| crystal | system | theory | remark | change in transition-state energy from the clean surface, with both energies relative to the gas [eV] |
|---|---|---|---|---|
| H2_ads → 2 H_ads on Mo(110) (C6H6 precoverage = 1.1 nm⁻²) | 1.75 nm² cell | rev-vdW-DF2 | this method missed its lab check on clean surfaces' barriers; the clean surface's cell may differ in width | 0.02 |
| Cl transfer to the surface (SiCl4* → SiCl3* + Cl*) on the Si-terminated C54-TiSi2(111) slab with a preadsorbed Si adlayer of 8.8 atoms nm⁻² | 1.36 nm² cell | optB88-vdW//rev-vdW-DF2 | the same calculation in rev-vdW-DF2 missed its lab check on clean surfaces' barriers; DFT didn't follow the whole path; it binds differently on the clean surface | -0.02 |
| H2_ads → 2 H_ads on Ru(0001) (preadsorbed acac, 2.5 nm⁻²) | 1.59 nm² cell, acac: acetylacetonate | RPBE//rev-vdW-DF2 | the clean surface's cell may differ in width | -0.20 |
| Co(CO)3(NO)* → Co(CO)2(NO)* + CO* on Si/CoSi2(111) (Si-terminated substrate, 16.1 added Si/nm²) | 1.12 nm² cell | rev-vdW-DF2 | this method missed its lab check on clean surfaces' barriers; it binds differently on the clean surface; the clean surface's value is doubtful | 0.14 |
| C2H2* dissociation to 2 CH* on Ir(111) pre-covered with 23.3 B atoms/nm² | 1.03 nm² cell | optB88-vdW//rev-vdW-DF2 | the same calculation in rev-vdW-DF2 missed its lab check on clean surfaces' barriers; the saddle has no imaginary mode on a rigid slab; the surface itself rearranges; the layer rearranges into a higher form than its reference, and a lower one may exist; the search may have missed a lower arrangement of the layer; the clean surface's value is doubtful | -0.34 |
| the reaction SiH3N(CH3)2* → N(CH3)2* + SiH3* on Si-terminated tetragonal MoSi2(112) precovered with 12.1 O per nm² | 1.24 nm² cell | RPBE//rev-vdW-DF2 | the layer has a lower arrangement that the search missed; the surface itself rearranges; may include a further rebuilding of the surface | 1.04 |
| reaction Cu(hfac)(vtms)* → Cu(CF3C(O)CC(CF3)O)(vtms)* + H* on Al-terminated θ-CuAl2(001) precovered with 15.9 Al per nm² | 1.83 nm² cell, hfac: hexafluoroacetylacetonate, vtms: vinyltrimethylsilane, SiC5H12 | optB88-vdW//rev-vdW-DF2 | the same calculation in rev-vdW-DF2 missed its lab check on clean surfaces' barriers; the barrier may be far too high, as the path may not begin at the reactant's lowest pose; the clean surface was searched harder than the layer | 1.41 |
| formation of 2 NH2* from N2H4* on Rh(111) at a precoverage of 7.9 NH nm⁻² | 1.01 nm² cell | optB88-vdW//rev-vdW-DF2 | the same calculation in rev-vdW-DF2 missed its lab check on clean surfaces' barriers; the barrier may be too high, as the path starts above the reactants' lowest state; the layer rearranges into a higher form than its reference, and a lower one may exist | 1.46 |
| surface reaction SiH2Cl2(ads) → SiHCl2(ads) + H(ads) on CoSi(100) (Co/Si termination, Co precoverage 20.5 nm⁻²) | 1.17 nm² cell | rev-vdW-DF2 | this method missed its lab check on clean surfaces' barriers; the saddle is mainly another motion than the bond's breaking; it binds differently on the clean surface; further bonds break past the saddle | 0.78 |
| the reaction Ni(acac)2* → Ni(CH3C(O)CC(CH3)O)(acac)* + H* on Al/Ni-terminated NiAl(110) precovered with 21.9 Ni per nm² | 1.64 nm² cell, acac: acetylacetonate | rev-vdW-DF2 | this method missed its lab check on clean surfaces' barriers; the surface itself rearranges; the program warned about an electronic state; it binds differently on the clean surface | -1.85 |
| the reaction H2* → 2 H* on Al/Sc-terminated Al3Sc(111) precovered with 13.8 Al per nm² | 1.16 nm² cell | RPBE//rev-vdW-DF2 | only an estimate, as no saddle converged; it binds differently on the clean surface | 0.46 |